Simulation summary

## LiBiGe₂O₆ in P4/mmm, tetragonal, at 6 GPa
PET-OMat-S (machine-learned potential) results
lowest zone-centre optic mode frequency (negative when imaginary): -199.7 cm^-1

## CdZnO2 in P3m1, -1.5% biaxial strain in the (0001) plane, other dimensions held
PET-MAD-S 1.6 (machine-learned potential) results
ΔE vs. the undeformed cell: 4.919 meV atom⁻¹
avg. in-plane stress (+ = tension): -3.899 GPa

## TaNb₂AsO₁₀ in Pm, monoclinic, -1% uniaxial strain along [010]
GGA-PBEsol results
volume: 13.2 Å³ per atom

## 4H-SiC, -1% biaxial strain in the (10-10) plane
Vashishta (force field) results
ΔE vs. the undeformed cell: 2.790 meV atom⁻¹
avg. in-plane stress (+ = tension): -4.347 GPa

## Fe9CoPt2 in P2/m
GGA-PBEsol results
cell parameter a: 5.018 Å
unit cell dimension b: 4.022 Å
c: 7.177 Å
mass density: 10.92 g/cm3
mean NN distance: 2.463 Å
β (conventional cell): 92.42 deg

## PtPdNi₂Si₄ in Pm, monoclinic
GGA-PBEsol results
DOS near E_F (about ±0.2 eV): 0.242 states/eV per atom

## MoAs in P6₃/mmc, hexagonal
vdW-DF2 results
DOS near E_F (about ±0.2 eV): 0.501 states/eV per atom
Fermi velocity averaged over the Fermi surface: 5.270 10⁵ m/s

## YLuAl₂O₆ in P-3m1, trigonal
AM05 results
remark: doubtful: it includes the strain energy of another functional's geometry
formation energy from the elements: -3.34 eV/atom

## ZrSi2O6 in C222, at 4 GPa
HSE06@PBE results
calculated smallest direct gap: 7.074 eV

## MgTaNbO₆ in P4₂nm, tetragonal
DFT-LDA results
remark: doubtful: it includes the strain energy of another functional's geometry
formation energy from the elements: -3.15 eV/atom

## Cu₂InScO₄ in C2/m, monoclinic, on the lattice of Cu2InAlO4
AM05+U results
calculated smallest direct gap: 2.280 eV

## ZnSiN₂ in R3m, rhombohedral
PBE+D3(BJ) results
elastic tensor component C13: 91.70 GPa
elastic tensor component C33: 369.6 GPa
elastic tensor component C44: 75.03 GPa

## CuSn₃ in C2/m, monoclinic
GGA-PBE results
volume: 24.6 Å³ per atom

## Ti₂WNiSi₄ in Pm, monoclinic
GGA-PBEsol results
shortest W–neighbor distance in the first coordination shell: 2.568 Å
longest W bond length in the first coordination shell: 3.208 Å

## PdAu in I4/mmm
r²SCAN results
remark: doubtful: the average over energy may be far from the value at the Fermi level itself, and can even change the other way
DOS near E_F (about ±0.4 eV): 0.688 states/eV per atom

## 1T-PdSe2 in P-3m1
optB88-vdW results
DOS near E_F (about ±0.2 eV): 0.436 states/eV per atom
Fermi velocity averaged over the Fermi surface: 5.247 10⁵ m/s